Computed values

According to DFT-r2SCAN, α-Np has an unscreened plasma frequency of 2.52 eV, an rms electron group velocity at E_F of 1.48 ×10⁵ m/s, a resistivity–mean free path product (ρλ) of 12.4 ×10⁻¹⁶ Ω m², an ω_p,min of 2.43 eV, a maximum Drude plasma frequency of 2.58 eV and a ρλ along the most favorable axis of 11.5 ×10⁻¹⁶ Ω m². At the r2SCAN+U+rVV10 level, CsRbMn2Cl6 (space group P63/mmc) shows a computed energy band gap of 4.67 eV. According to r2SCAN+rVV10, Ag2HgGeTe2Se2 (space group Fmm2) has an Ag-4d N(E_F) per eV per Ag atom of 0.008, a Hg-5d N(E_F) per eV per Hg atom of 0.001, a Ge-4s N(E_F) per eV per Ge atom of 0.001, a Ge-4p N(E_F) per eV per Ge atom of 0.001, a Te-5s N(E_F) per eV per Te atom of 0.00 and a Te-5p N(E_F) per eV per Te atom of 0.037. At the DFT-HSE06 level, U₂SbN₂ (space group No. 139) shows a computed energy band gap of 0.00 eV. At the DFT-r2SCAN level, Co₄Ti₃Ge₄ (space group No. 71) shows an unscreened plasma frequency of 1.36 eV, an rms electron group velocity at E_F of 1.53 ×10⁵ m/s, a resistivity–mean free path product (ρλ) of 44.3 ×10⁻¹⁶ Ω m², an ω_p,min of 0.77 eV, a maximum Drude plasma frequency of 1.79 eV and a ρλ along the most favorable axis of 27.5 ×10⁻¹⁶ Ω m². According to DFT-r2SCAN, MgNbGe (space group P4/nmm) has an unscreened Drude plasma frequency ħω_p of 4.03 eV, a smallest eigenvalue of the unscreened plasma frequency tensor of 1.67 eV, a lowest bulk plasmon energy of 16.94 eV, a solar-weighted absorptance of an optically thick sample of 52 %, a visible transmittance T_vis at a film thickness of 10 nm of 21 % and a width of the hyperbolic region of 0.37 eV. At the r2SCAN+rVV10 level, PaPb₂Rb₃Se₆ (space group No. 12) shows a nearest-neighbour bond length d(Pa–Se) of 2.80 angstrom, a nearest-neighbour bond length d(Pb–Se) of 3.07 angstrom and a nearest-neighbour bond length d(Rb–Se) of 3.37 angstrom. At the DFT-r2SCAN level, Ti₃CrS₆ (space group No. 163) shows a second-order elastic constant C11 of 160 GPa, a second-order elastic constant C12 of 33.4 GPa, a second-order elastic constant C13 of 27.7 GPa, a second-order elastic constant C33 of 101 GPa, a second-order elastic constant C44 of 51.2 GPa and a second-order elastic constant C15 of 4.1 GPa. According to r2SCAN+rVV10, Cs2EuH4 (space group I4/mmm) has a m*_DOS (electrons) of 2.6 m0, a 300 K effective density of conduction-band states N_C of 1.1e+20 per cm³, an energy difference from the first conduction band to the next with the same spin of 0.00 eV, a m_dh* of 33 m0, an effective density of states in the valence band at 300 K of 4.8e+21 per cm³ and an energy offset ΔE to the next same-spin valence band of 0.00 eV. At the DFT-r2SCAN level, Au₂NiFe (space group No. 99) shows a magnetic moment of 0.97 μB per atom. According to DFT-r2SCAN, V₄CAs₂N (space group No. 164) has a V-3d N(E_F) per eV per V atom of 1.14, a C-2p N(E_F) per eV per C atom of 0.064, an As-4s N(E_F) per eV per As atom of 0.014, an As-4p N(E_F) per eV per As atom of 0.18 and a N-2p N(E_F) per eV per N atom of 0.13. At the DFT-HSE06 level, V₂Zn₂O₇ (space group No. 2) shows a computed smallest direct band-gap energy E_g,dir of 3.80 eV and a computed band gap with SOC of 3.67 eV. At the DFT-r2SCAN level, Mg₄CaGe₂ (space group No. 136) shows a reflectance trough wavelength of 410 nm and a dip reflectance of 56 %. At the r2SCAN+U level, Co₃YRa₂O₇ (space group No. 10) shows an average volume per atom of 14.0 A^3/atom. At the DFT-r2SCAN level, Sn₄Cu₂Ba₃ (space group No. 12) shows a density of electronic states at ε_F of 0.61 per eV per atom. According to DFT-r2SCAN, Sr2HfPd3Sb4 (space group P-4m2) has a ρλ along the worst axis of 124 ×10⁻¹⁶ Ω m². At the r2SCAN+rVV10 level, InBi₃Ag₃Se₈ (space group No. 166) shows a magnitude of e²qQ/h at the In site of 13.4 MHz and a frequency of the uppermost In NQR line of 2.24 MHz. According to r2SCAN+rVV10, ordered Mg₀.₅Cd₀.₅Te (space group No. 156) has a principal EFG component V_zz at the Mg site of 0.103 ×10²¹ V/m², an asymmetry parameter of the electric field gradient at Mg of 0.00, a magnitude of e²qQ/h at the Mg site of 0.495 MHz, a frequency of the uppermost Mg NQR line of 0.148 MHz, a principal EFG component V_zz at the Cd site of -0.175 ×10²¹ V/m² and an asymmetry parameter of the electric field gradient at Cd of 0.00. At the DFT-r2SCAN level, In₂ZnLa₈ (space group No. 12) shows an interband contribution to ε_2 at 3 eV of 9.9 and an interband contribution to ε_2 at 5 eV of 4.6. According to r2SCAN + SOC, AcBrClF (space group No. 160) has a r2SCAN-calculated gap including spin-orbit effects of 4.95 eV. According to r2SCAN+rVV10, C22H20CdN6O10 (space group P-1) has a m_e* of 14.00 m0. At the DFT-r2SCAN level, Ga₂Au₄CuSr (space group No. 166) shows a formation energy from the elements of -0.36 eV atom⁻¹. At the DFT-r2SCAN level, Ga₃Ti₃Sc (space group No. 176) shows a principal EFG component V_zz at the Sc site of 1.78 ×10²¹ V/m², an asymmetry parameter of the electric field gradient at Sc of 0.00, a magnitude of e²qQ/h at the Sc site of 9.47 MHz, a frequency of the uppermost Sc NQR line of 2.03 MHz, a principal EFG component V_zz at the Ti site of -2.18 ×10²¹ V/m² and an asymmetry parameter of the electric field gradient at Ti of 0.08. At the DFT-r2SCAN level, Pt2Ge (space group P4/nmm) shows a density of electronic states at ε_F of 0.16 per eV per atom.